Task: estimate the DFT (PBEsol) result for polar orthorhombic (Pca21) ZrO2 with Ti on 6.25% of the cation sites ((001) film at 0% biaxial strain, one quasi-random Zr30Ti2O64 cell, single domain, axis 1 the long one and 3 along the polarization as counted from fluorite) (remark: not checked against measurements).
Answer: C11 313 GPa, C22 358 GPa, C33 352 GPa, C23 111 GPa, C13 84 GPa and C12 115 GPa